[SCAN] Sn2ZrSr3O9 [Cmmm], ε_biax = +2% in the (010) plane, all other strains zero: average electron effective mass = 0.32 m₀